the gas-phase reaction Hf(N(CH3)2)3Cp → Hf(N(CH3)2)2Cp + N(CH3)2; ωB97M(2)//PBE0-D3(BJ) (remark: not checked against measurements); reaction enthalpy at 298 K: 383.1 kJ/mol
gas-phase reaction MoOF4 + Si(NH2)(OSiH3)3 → MoO(NHSi(OSiH3)3)F3 + HF, second reactant: a molecular model of an amino group on oxide; surface modeled: silicon oxynitride; r2SCAN-D4//ωB97X-D3(BJ) (remark: not checked against measurements; the new group bends back onto the metal, which a surface may not allow); reaction enthalpy at 298 K: 24.0 kJ/mol
the gas-phase reaction CF2CCHC(CF2)OH → CF2CCCCF2 + H2O; r2SCAN+rVV10//PBE0-D3(BJ) (remark: not checked against measurements); reaction enthalpy at 298 K: 116.9 kJ/mol
homogeneous gas-phase protolytic reaction between SiCl(CH3)3 and HCOOH producing SiCl(CH3)2(OCHO) and CH4; ωB97M-V//ωB97X-D3(BJ); reaction enthalpy at 298 K: -98.3 kJ/mol; Gibbs energy of reaction at 100 °C and 1 bar: -89.9 kJ/mol; Gibbs energy of reaction at 200 °C and 1 bar: -87.2 kJ/mol; Gibbs energy of reaction at 300 °C and 1 bar: -84.4 kJ/mol; Gibbs energy of reaction at 400 °C and 1 bar: -81.6 kJ/mol
gas-phase reaction Ru(CO)5 → Ru(CO)4 + CO; r2SCAN-D4//PBE0-D3(BJ) (remark: the same calculation in ωB97M-V missed its lab check); reaction enthalpy at 298 K: 145.1 kJ/mol
the gas-phase reaction Mg(OtBu)2 → Mg(OH)(OtBu) + Me2C=CH2; ωB97M(2)//PBE0-D3(BJ) (remark: not checked against measurements); reaction enthalpy at 298 K: 61.7 kJ/mol
gas-phase reaction MoO2Cl2 → MoO2Cl + Cl; r2SCAN-D4//PBE0-D3(BJ); reaction enthalpy at 298 K: 428.6 kJ/mol
the gas-phase reaction WHF5 → WF4 + HF; r2SCAN-D4//PBE0-D3(BJ) (remark: not checked against measurements); reaction enthalpy at 298 K: 140.2 kJ/mol
gas-phase reaction Ti(C6H6)2 → Ti(C6H6) + C6H6; RPBE//PBE0-D3(BJ) (remark: not checked against measurements; a ground state's spin is unsure); reaction enthalpy at 298 K: 250.6 kJ/mol
gas-phase reaction Hf(CH3O)3Cp + SiF(OH)(OSiH3)2 → Hf(OSiF(OSiH3)2)(CH3O)2Cp + CH3OH, second reactant: a molecular model of a silanol beside a fluoride; surface modeled: silica; PW6B95-D3(BJ)//ωB97X-D3(BJ) (remark: not checked against measurements); reaction enthalpy at 298 K: -43.6 kJ/mol
the gas-phase reaction HfI4 + Si(NH2)(OSiH3)3 → Hf(NHSi(OSiH3)3)I3 + HI, second reactant: a molecular model of an amino group on oxide; surface modeled: silicon oxynitride; PBE0-D3(BJ)//ωB97X-D3(BJ) (remark: not checked against measurements; the pair has a much lower bound form, so the molecule may stay on the site instead; the new group bends back onto the metal, which a surface may not allow); reaction enthalpy at 298 K: 11.5 kJ/mol
gas-phase reaction RuI3 + H2 → RuHI2 + HI; ωB97M(2)//PBE0-D3(BJ) (remark: not checked against measurements); reaction enthalpy at 298 K: 73.8 kJ/mol
homogeneous gas-phase silylation step RhCl(PF3)2 + SiH2Cl2 → Rh(SiHCl2)(PF3)2 + HCl; PW6B95-D3(BJ)//ωB97X-D3(BJ) (remark: not checked against measurements); reaction enthalpy at 298 K: 15.5 kJ/mol
the gas-phase reaction Ru(C2H5)Cp(CO)2 → Ru(C2H5)Cp(CO) + CO; ωB97M-V//PBE0-D3(BJ) (remark: this method missed its lab check); reaction enthalpy at 298 K: 132.7 kJ/mol
gas-phase protolysis Ru(C2H5)Cp(CO)2 + CH3CH(CH3)OH → Ru(CH3CH(CH3)O)Cp(CO)2 + C2H6; r2SCAN-D4//ωB97X-D3(BJ) (remark: the same calculation in ωB97M-V missed its lab check on transition metals' reaction enthalpies); reaction enthalpy at 298 K: 4.4 kJ/mol
gas-phase reaction CH3C(O)OH + Si(OH)(OSiH3)3 → H2O + Si(OSiH3)3(OC(O)(CH3)), second reactant: a molecular model of a lone silanol; surface modeled: silica; ωB97M-V//ωB97X-D3(BJ) (remark: not checked against measurements); reaction enthalpy at 298 K: -3.5 kJ/mol; Gibbs energy of reaction at 100 °C and 1 bar: 14.5 kJ/mol; Gibbs energy of reaction at 200 °C and 1 bar: 18.9 kJ/mol; Gibbs energy of reaction at 300 °C and 1 bar: 23.1 kJ/mol; Gibbs energy of reaction at 400 °C and 1 bar: 27.2 kJ/mol
gas-phase reaction cyclo[C(CHCH3)CHCHCHCH] → cyclo[C(CHCH2)CHCHCHCH] + H; PBE0-D3(BJ); reaction enthalpy at 298 K: 320.2 kJ/mol; reaction entropy at 298 K and 1 bar: 114 J/(mol K)
gas-phase reaction Si(OMe)3(OtBu) → Si(OH)(OMe)3 + Me2C=CH2; r2SCAN-D4//PBE0-D3(BJ) (remark: not checked against measurements); reaction enthalpy at 298 K: 64.4 kJ/mol
the gas-phase abstraction Cu(iPr-amd) + Cl → Cu(CH3CH(CH3)NC(CH3)NC(CH3)CH3) + HCl, iPr-amd: N,N'-diisopropylacetamidinate; r2SCAN-D4//ωB97X-D3(BJ) (remark: the same calculation in ωB97M-V missed its lab check on transition metals' reaction enthalpies); reaction enthalpy at 298 K: -136.5 kJ/mol
gas-phase reaction Al(N(CH3)2)2(MeCp) → Al(cyclo[C(CH2)CHCHCHCH])(N(CH3)2) + HN(CH3)2; r2SCAN-D4//PBE0-D3(BJ) (remark: not checked against measurements); reaction enthalpy at 298 K: 224.7 kJ/mol
gas-phase reaction SiCl3(OtBu) → SiCl3(OH) + Me2C=CH2; ωB97M(2)//PBE0-D3(BJ) (remark: not checked against measurements); reaction enthalpy at 298 K: 68.9 kJ/mol
gas-phase abstraction Pt(MeCp)(CH3)3 + NH2 → Pt(MeCp)(CH2)(CH3)2 + NH3; PBE0-D3(BJ)//ωB97X-D3(BJ) (remark: the same calculation in ωB97M-V missed its lab check on transition metals' reaction enthalpies); reaction enthalpy at 298 K: -32.7 kJ/mol
the gas-phase reaction IrF5 + NH3 → IrF4(NH2) + HF; r2SCAN-D4//PBE0-D3(BJ) (remark: not checked against measurements; a ground state's spin is unsure); reaction enthalpy at 298 K: -102.7 kJ/mol
gas-phase oxidative addition Rh(MeCp) + H2O → RhH(MeCp)(OH); PW6B95-D3(BJ)//ωB97X-D3(BJ) (remark: the same calculation in ωB97M-V missed its lab check on transition metals' reaction enthalpies); reaction enthalpy at 298 K: -103.9 kJ/mol
vapor-phase SiF2 insertion into a bond of Al(CH3)2Cl producing Al(SiClF2)(CH3)2; CCSD(T)//ωB97X-D3(BJ); reaction enthalpy at 298 K: -63.2 kJ/mol
the gas-phase oxidative addition Ir(acac) + CH3OH → IrH(CH3O)(acac), acac: acetylacetonate; ωB97M-V//ωB97X-D3(BJ) (remark: this method missed its lab check on transition metals' reaction enthalpies); reaction enthalpy at 298 K: -185.0 kJ/mol; Gibbs energy of reaction at 100 °C and 1 bar: -124.5 kJ/mol; Gibbs energy of reaction at 200 °C and 1 bar: -107.9 kJ/mol; Gibbs energy of reaction at 300 °C and 1 bar: -91.6 kJ/mol; Gibbs energy of reaction at 400 °C and 1 bar: -75.4 kJ/mol
gas-phase reaction CoHI → Co + HI; r2SCAN-D4//PBE0-D3(BJ) (remark: not checked against measurements; spin-orbit coupling is treated only roughly); reaction enthalpy at 298 K: 231.7 kJ/mol
the gas-phase reaction Si(CH3)3(N(CH3)2) + Si(OOH)(OSiH3)3 → Si(CH3)3(OOSi(OSiH3)3) + HN(CH3)2, second reactant: a molecular model of a hydroperoxide; surface modeled: silica; r2SCAN-D4//ωB97X-D3(BJ) (remark: not checked against measurements); reaction enthalpy at 298 K: -64.3 kJ/mol
homogeneous gas-phase silylation step SiCl(CH3)3 + Si2H6 → CH3SiCl(CH3)SiH3 + SiH3CH3; CCSD(T)//ωB97X-D3(BJ) (remark: not checked against measurements); reaction enthalpy at 298 K: 15.4 kJ/mol
gas-phase oxidative addition CuCp + H2 → CuH2Cp; CCSD(T)//ωB97X-D3(BJ) (remark: the same calculation in ωB97M-V missed its lab check on transition metals' reaction enthalpies; a large T1 diagnostic; a species has a lower, rearranged form; a species is a high-lying triplet, not what would really form); reaction enthalpy at 298 K: 239.1 kJ/mol
gas-phase reaction Hf(nPr)(OMe)3 → HfH(OMe)3 + propene; ωB97M-V//PBE0-D3(BJ) (remark: not checked against measurements); reaction enthalpy at 298 K: 104.2 kJ/mol; Gibbs energy of reaction at 298 K and 1 bar: 57 kJ/mol; Gibbs energy of reaction at 500 K and 1 bar: 21 kJ/mol; Gibbs energy of reaction at 700 K and 1 bar: -14 kJ/mol
gas-phase reaction TiCp(OiPr)3 → TiCp(OH)(OiPr)2 + propene; ωB97M(2)//PBE0-D3(BJ) (remark: not checked against measurements); reaction enthalpy at 298 K: 77.3 kJ/mol